orthorhombic Mo₃Rh₅ (Amm2, No. 38), neutral molybdenum monovacancy (VMo) (site 2 of 3), 32-site supercell / r²SCAN / density of states within about 0.4 eV of the Fermi energy 0.763 states/eV per atom
tetragonal CaPd₄In₂ (P4₂/mnm, No. 136), (100) slab, d_slab = 7.8 Å / HSE / calculated energy gap 0.00 eV